DFT results

* Sc3AlGaN5 [Imm2]: DFT (PBEsol) (remark: doubtful) mean electronic relative permittivity 9.644, long-wavelength refractive index (mean over directions) 3.106
* GaAlPAs [Pmm2]: EV93 mean electronic relative permittivity 9.033, long-wavelength refractive index (mean over directions) 3.006
* Na2I3BrF2 [I4mm]: DFT (PBEsol) (remark: doubtful) mean electronic relative permittivity 3.803, long-wavelength refractive index (mean over directions) 1.950
* ordered Mg0.25Zn0.75O [Pm], under uniaxial strain of +1.5% in the [001] direction, other dimensions fixed: DFT (PBEsol) (remark: doubtful) mean electronic relative permittivity 4.452, long-wavelength refractive index (mean over directions) 2.110
* FeC4N6 [P42/mnm]: DFT (PBEsol) (remark: doubtful) mean electronic relative permittivity 4.950, long-wavelength refractive index (mean over directions) 2.225
* zinc metasilicate [Ibam]: DFT (r2SCAN) (remark: doubtful: a label or description may not fit the structure that was computed) mean electronic relative permittivity 2.566
* strontium dicarbide [C2/m]: DFT (PBEsol) mean electronic relative permittivity 3.707, long-wavelength refractive index (mean over directions) 1.925
* strontium chloride [Pnnm]: DFT (PBEsol) mean electronic relative permittivity 2.656, long-wavelength refractive index (mean over directions) 1.630; vs experiment: SrCl2 (Fm-3m): electronic permittivity 2.86 (single crystal, 300 K, from classical oscillator fit to measured reflectivity, far-infrared reflectivity), refractive index 1.65 (at 589 nm)
* Mn4Si7 [P-4c2]: DFT (PBEsol) (remark: doubtful) mean electronic relative permittivity 26.29, long-wavelength refractive index (mean over directions) 5.127
* Zn3SnHg2S6 [P1]: DFT (PBEsol) (remark: doubtful) mean electronic relative permittivity 8.055, long-wavelength refractive index (mean over directions) 2.838
* K2TeI6 [I4/m]: DFT (PBEsol) mean electronic relative permittivity 6.247, long-wavelength refractive index (mean over directions) 2.499
* B5P2AsSb2 [P1], P1 order with 56% unlike pairs: DFT (PBEsol) mean electronic relative permittivity 10.86, long-wavelength refractive index (mean over directions) 3.295
* Li2ThAs2 [P-3m1]: DFT (PBEsol) (remark: doubtful) mean electronic relative permittivity 11.91, long-wavelength refractive index (mean over directions) 3.452
* B2 lithium bromide: DFT (PBEsol) mean electronic relative permittivity 3.763, long-wavelength refractive index (mean over directions) 1.940, birefringence (extraordinary less ordinary index) 0.000; vs experiment: LiBr (Fm-3m): electronic permittivity 3.17; LiBr (cubic, Fm-3m): refractive index 1.778 (single crystal, at 1000 nm, 298 K)
* KBaSb [F-43m]: SOGGA (remark: doubtful) mean electronic relative permittivity 6.339, long-wavelength refractive index (mean over directions) 2.518
* zinc-blende AlAs [F-43m]: PBEsol+D3(BJ) mean electronic relative permittivity 9.593, long-wavelength refractive index (mean over directions) 3.097, birefringence (extraordinary less ordinary index) 0.000; vs experiment: electronic permittivity 8.16 (sphalerite, extrapolated to high frequency), refractive index 2.98 (at 870 nm)